Computed values

In3Te2 (space group R-3m, #166) was studied in derived from our DFT code (r²SCAN) and from the RPA on the volume (on r²SCAN's orbitals), where its contraction due to the RPA correction equals 1.6 %. Li2SiO3 (space group Cmc21) was studied in derived from our DFT code (r²SCAN) and from the RPA on the volume (on r²SCAN's orbitals), where its contraction due to the RPA correction equals -0.3 %. Within derived from our DFT code (r²SCAN) and from the RPA on the volume (on r²SCAN's orbitals), Ag3ZrTe4 (space group P-43m) is found to have a contraction due to the RPA correction of 4.3 %. Within derived from our DFT code (r²SCAN) and from the RPA on the volume (on r²SCAN's orbitals), MgCdZn2Te4 (space group I-42m, #121) is found to have a contraction due to the RPA correction of 1.0 %. ThAgPO (space group P4/nmm, #129) was studied in derived from VASP (r²SCAN) and from the RPA on the volume (on r²SCAN's orbitals), where its contraction due to the RPA correction equals 1.2 %. Cu2ZnGeTeS3 (space group Cm) was studied in derived from our DFT code (r²SCAN) and from the RPA on the volume (on r²SCAN's orbitals), where its contraction due to the RPA correction equals -0.5 %. Within derived from our DFT code (r²SCAN) and from the RPA on the volume (on r²SCAN's orbitals), Mg3Ag7Hg2 (space group P4/mmm, #123) is found to have a contraction due to the RPA correction of 1.0 %. Within derived from our DFT code (r²SCAN) and from the RPA on the volume (on r²SCAN's orbitals), Ag3SbS4 (space group I-42m, #121) is found to have a contraction due to the RPA correction of 0.7 %. Within derived from ABINIT (r²SCAN) and from the RPA on the volume (on r²SCAN's orbitals), Li4SrP3 (space group I4/mmm, #139) is found to have a contraction due to the RPA correction of 1.5 %. Ag3BiTe3 (space group R-3) was studied in derived from our DFT code (r²SCAN) and from the RPA on the volume (on r²SCAN's orbitals), where its contraction due to the RPA correction equals 3.3 %.